Simulation summary

Crystal, Symmetry, System, Theory, Result
trigonal titanium tantalum aluminum carbide (Ti3TaAl2C2), P3m1, -, PBEsol + SOC, plasma frequency along the a axis 3.6 eV; plasma frequency ωp along c 2.1 eV
Sr2MnMoO6, I4/m, -, r2SCAN+U, minimum molybdenum–oxygen bond distance d_min 1.89 Å; minimum manganese–oxygen bond distance d_min 1.94 Å; minimum strontium–oxygen bond distance d_min 2.60 Å
monoclinic scandium(III) telluride, P2_1/m, -, r2SCAN+rVV10 and r2SCAN, frequency ω of the strongest infrared-active mode 188 cm-1; intensity of the strongest infrared line 731 km/mol; total infrared absorption intensity 2306 km/mol; highest polar LO phonon frequency 273 cm-1
KAl(BH4)4, Fddd, -, r2SCAN, lattice vibrational free energy at 50 K 204 meV atom⁻¹; lattice vibrational free energy at 100 K 203 meV atom⁻¹; lattice vibrational free energy at 200 K 197 meV atom⁻¹; lattice vibrational free energy at 298 K 188 meV atom⁻¹; lattice vibrational free energy at 600 K 139 meV atom⁻¹; lattice vibrational free energy at 1000 K 38 meV atom⁻¹
BaHBr, P4/nmm, -, r2SCAN+rVV10 and r2SCAN, Fröhlich polaron constant α of conduction electrons 2.29; polaron binding energy for electrons 92 meV; e⁻ polaron eff. mass 0.81 m0; Fröhlich electron-phonon coupling parameter for holes 3.39; binding energy E_pol of a hole polaron 143 meV; average energy of the polar longitudinal-optic modes 39 meV
triclinic barium bismuth vanadium oxide (BaBiVO5), P-1, conduction electrons, r2SCAN + SOC, maximum PF/τ at 300 K 10 ×10¹⁰ W/(m K² s); maximum PF/τ at 600 K 14 ×10¹⁰ W/(m K² s); maximum PF/τ at 900 K 14 ×10¹⁰ W/(m K² s)
Li4As2O7, P-1, at 300 K, r2SCAN, "phononic part of the thermal conductivity for heat flow along the crystallographic a axis 7.3 W m⁻¹ K⁻¹; κ_lat (b axis) 7.0 W m⁻¹ K⁻¹; κL,c 6.5 W m⁻¹ K⁻¹"
MgCN2, P63/mmc, -, r2SCAN, frequency ω of the strongest infrared-active mode 2139 cm-1; intensity of the strongest infrared line 2357 km/mol; total infrared absorption intensity 3779 km/mol; highest polar LO phonon frequency 2284 cm-1